Simulation summary

biaxially strained (−3.0%) clean Si(001)-(2×1), reaction Si2H6(g) → Si2H5* + H* (dissociative adsorption) at the two atoms of one dimer (bare Si and bare Si), 2.22 nm² cell / transition-state theory on r2SCAN+rVV10 (remark: this method missed its lab check on barriers) / log rate (base 10, s⁻¹ per free site) with the gas at 1 Torr as the initial state, at 400 °C 3.9 / log rate (base 10, s⁻¹ per free site) with the gas at 1 Torr as the initial state, at 600 °C 3.2 / log rate (base 10, s⁻¹ per free site) with the gas at 1 Torr as the initial state, at 800 °C 2.9 / log rate (base 10, s⁻¹ per free site) with the gas at 1 Torr as the initial state, at 1000 °C 2.7 / log10[k(400 °C)/s⁻¹], starting from the adsorbed state 10.2 / log10[k(600 °C)/s⁻¹], starting from the adsorbed state 10.5
α-cristobalite SiO2(101) with 4.9 single silanols per nm², etch step (*O)SiF3 + H2(g) → *OH + SiHF3(g) (H2 breaking the last Si-O back bond; once the site has reacted with 2 HF), 1.63 nm² cell / transition-state theory on HSE06-D3(BJ)//r2SCAN+rVV10 (remark: r2SCAN+rVV10 missed its lab check on barriers) / log10 of the rate of passage through the TS in s⁻¹ per free site from the gas-phase reactant at 1 Torr and 25 °C -36.3 / log10 of the rate of passage through the TS in s⁻¹ per free site from the gas-phase reactant at 1 Torr and 250 °C -19.8 / log10 of the rate of passage through the TS in s⁻¹ per free site from the gas-phase reactant at 1 Torr and 600 °C -11.0
2×1-reconstructed Ge(001), otherwise H-terminated, reaction GeH4(g) → GeH3* + H* (dissociative adsorption) at the two atoms of one dimer (bare Ge and bare Ge), 2.56 nm² cell / transition-state theory on HSE06-D3(BJ)//r2SCAN+rVV10 (remark: r2SCAN+rVV10 missed its lab check on barriers) / log rate (base 10, s⁻¹ per free site) with the gas at 1 Torr as the initial state, at 300 °C 1.1 / log rate (base 10, s⁻¹ per free site) with the gas at 1 Torr as the initial state, at 400 °C 1.4 / log rate (base 10, s⁻¹ per free site) with the gas at 1 Torr as the initial state, at 500 °C 1.6 / log10[k(300 °C)/s⁻¹], starting from the adsorbed state 6.8 / log10[k(400 °C)/s⁻¹], starting from the adsorbed state 7.6 / log10[k(500 °C)/s⁻¹], starting from the adsorbed state 8.3
a-InGaZnO₄ with 6.9 OH/nm², reaction O-SiH2I* + H2O → O-SiH2(OH)* + HI (co-reactant's ligand exchange; following O-H* + SiH2I2 → O-SiH2I* + HI; the grafted Si is bonded to one O of the surface), 1.16 nm² cell / transition-state theory on rev-vdW-DF2//r2SCAN+rVV10 (remark: r2SCAN+rVV10 missed its lab check on barriers; a higher saddle may lie on the way; a lower path may exist; one patch of a glass that a learned potential made; the products lie above the transition state) / log rate (base 10, s⁻¹ per free site) with the gas at 1 Torr as the initial state, at 200 °C 0.6 / log rate (base 10, s⁻¹ per free site) with the gas at 1 Torr as the initial state, at 300 °C 0.6 / log rate (base 10, s⁻¹ per free site) with the gas at 1 Torr as the initial state, at 400 °C 0.7 / lg(k/s⁻¹), intermediate → TS, at 100 °C 1.8 / lg(k/s⁻¹), intermediate → TS, at 200 °C 4.2 / lg(k/s⁻¹), intermediate → TS, at 300 °C 5.9
(0001) surface of β-Si₃N₄ with 6.0 NH₂ nm⁻² and 6.0 NH nm⁻², etch step (*N)2Si(OH)2 + HCOOH(g) → (*N)Si(OCHO)(OH)2 + *NH (HCOOH breaking the Si-N back bond; once the site has reacted with 1 H2O; the site also has a dative bond to *NH2), 1.50 nm² cell / transition-state theory on HSE06-D3(BJ)//r2SCAN+rVV10 (remark: r2SCAN+rVV10 missed its lab check on barriers) / lg(r/s⁻¹) per free surface site at 250 °C, starting from the gas at a pressure of 1 Torr -22.2 / lg(r/s⁻¹) per free surface site at 600 °C, starting from the gas at a pressure of 1 Torr -13.0 / log10 of the kinetic constant in s⁻¹ for the adsorbed molecule passing over the barrier at 25 °C -39.6 / log10 of the kinetic constant in s⁻¹ for the adsorbed molecule passing over the barrier at 250 °C -17.6 / log10 of the kinetic constant in s⁻¹ for the adsorbed molecule passing over the barrier at 600 °C -5.9
Si₀.₅Ge₀.₅(100) 2×1 with a single H bonded to each dimer atom, etch step (*Si)2(*SiH)GeH + H2O(g) → (*Si)2GeH(OH) + *SiH2 (H2O breaking the Ge-Si dimer bond), at a site where one Ge atom starts bonded to H at 1.54, Si at 2.40, Si at 2.41, Si at 2.44 Å, 1.22 nm² cell / transition-state theory on rev-vdW-DF2//r2SCAN+rVV10 (remark: r2SCAN+rVV10 missed its lab check on barriers; one random arrangement of the alloy) / lg(r/s⁻¹) per free surface site at 25 °C, starting from the gas at a pressure of 1 Torr -18.0 / lg(r/s⁻¹) per free surface site at 250 °C, starting from the gas at a pressure of 1 Torr -9.0 / lg(r/s⁻¹) per free surface site at 600 °C, starting from the gas at a pressure of 1 Torr -4.1 / log10 of the kinetic constant in s⁻¹ for the adsorbed molecule passing over the barrier at 25 °C -11.8 / log10 of the kinetic constant in s⁻¹ for the adsorbed molecule passing over the barrier at 250 °C -1.6
bare amorphous HfO2, etch step CF3I(g) → CF3 (on 1 Hf and 1 O) + I (on 1 Hf) (CF3I breaking its C-I bond), 1.19 nm² cell / transition-state theory on ωB97M-V//r2SCAN+rVV10 (remark: not checked against measurements; one patch of a glass that a learned potential made) / lg(r/s⁻¹) per free surface site at 250 °C, starting from the gas at a pressure of 1 Torr -10.9 / lg(r/s⁻¹) per free surface site at 600 °C, starting from the gas at a pressure of 1 Torr -5.9 / log10 of the kinetic constant in s⁻¹ for the adsorbed molecule passing over the barrier at 25 °C -23.1 / log10 of the kinetic constant in s⁻¹ for the adsorbed molecule passing over the barrier at 250 °C -7.9 / log10 of the kinetic constant in s⁻¹ for the adsorbed molecule passing over the barrier at 600 °C 0.3
bare c(4×4)β-reconstructed GaAs(001) surface, reaction Al(CH3)3(g) → Al(CH3)2* + CH3* (dissociative adsorption) at the two atoms of one dimer (bare As and bare As), the dimer is the middle one of its block, 1.28 nm² cell / transition-state theory on RPBE//r2SCAN+rVV10 (remark: r2SCAN+rVV10 missed its lab check on barriers) / log rate (base 10, s⁻¹ per free site) with the gas at 1 Torr as the initial state, at 400 °C -13.6 / log rate (base 10, s⁻¹ per free site) with the gas at 1 Torr as the initial state, at 550 °C -11.1 / log rate (base 10, s⁻¹ per free site) with the gas at 1 Torr as the initial state, at 700 °C -9.3
H-terminated GaN(0001)-(2×2) with N adatoms, reaction H(g) + H* → H2(g) (abstraction by a radical) at a surface N adatom, 1.05 nm² cell / transition-state theory on ωB97M-V//r2SCAN+rVV10 (remark: r2SCAN+rVV10 missed its lab check on barriers) / log rate (base 10, s⁻¹ per free site) with the gas at 1 Torr as the initial state, at 700 °C 2.6 / log rate (base 10, s⁻¹ per free site) with the gas at 1 Torr as the initial state, at 900 °C 3.2 / log rate (base 10, s⁻¹ per free site) with the gas at 1 Torr as the initial state, at 1100 °C 3.6
4H-polytype SiC(0001) otherwise covered by H, reaction SiH2Cl2(g) → SiH2Cl* + Cl* (dissociative adsorption) at two neighbouring top atoms (bare Si and bare Si), 0.98 nm² cell / transition-state theory on RPBE//r2SCAN+rVV10 (remark: r2SCAN+rVV10 missed its lab check on barriers; a spin crossing wasn't calculated; its electronic state is in doubt) / log rate (base 10, s⁻¹ per free site) with the gas at 1 Torr as the initial state, at 1100 °C 0.5 / log rate (base 10, s⁻¹ per free site) with the gas at 1 Torr as the initial state, at 1350 °C 0.9 / log rate (base 10, s⁻¹ per free site) with the gas at 1 Torr as the initial state, at 1600 °C 1.2
2×1-reconstructed Ge(001), otherwise H-terminated, reaction Si2H6(g) → SiH3* + SiH3* (dissociative adsorption; SiH3 goes to the Ge atom and SiH3 to the Sn atom) at the two atoms of one dimer (bare Ge and bare Sn), 2.56 nm² cell / transition-state theory on RPBE//r2SCAN+rVV10 (remark: r2SCAN+rVV10 missed its lab check on barriers) / log rate (base 10, s⁻¹ per free site) with the gas at 1 Torr as the initial state, at 300 °C -6.6 / log rate (base 10, s⁻¹ per free site) with the gas at 1 Torr as the initial state, at 400 °C -5.4 / log rate (base 10, s⁻¹ per free site) with the gas at 1 Torr as the initial state, at 500 °C -4.5
H-covered Si0.75Ge0.25(001)-2×1, strained to the lattice of Si (−1.0%), reaction PH3(g) + H* → PH2* + H2(g) (exchange with a surface group; the two bonds swap partners) at a surface Si atom, 2.36 nm² cell / transition-state theory on ωB97M-V//r2SCAN+rVV10 (remark: not checked against measurements; one random arrangement of the alloy) / log rate (base 10, s⁻¹ per free site) with the gas at 1 Torr as the initial state, at 400 °C -14.2 / log rate (base 10, s⁻¹ per free site) with the gas at 1 Torr as the initial state, at 600 °C -10.2 / log rate (base 10, s⁻¹ per free site) with the gas at 1 Torr as the initial state, at 800 °C -7.7 / log rate (base 10, s⁻¹ per free site) with the gas at 1 Torr as the initial state, at 1000 °C -5.9 / log10[k(400 °C)/s⁻¹], starting from the adsorbed state -6.6 / log10[k(600 °C)/s⁻¹], starting from the adsorbed state -2.3